First-principles data

| Compound | Space group | System | Method | Volume [Å³/atom] |
|---|---|---|---|---|
| ordered Cd₀.₅Zn₀.₅S | P3m1, no. 156 | (0001) plane strained biaxially by +0.5% | Stillinger-Weber (force field) | 22 |